In2Se2S [Cm] was studied in r2SCAN+D3(BJ), where its average first-shell bond length around the In site equals 2.661 Å. CaMgIn2I6 [Pm] was studied in r2SCAN+rVV10, where its average first-shell bond length around the In site equals 3.615 Å. In4N3P [Cm] was studied in DFT (r2SCAN), where its average first-shell bond length around the In site equals 2.216 Å.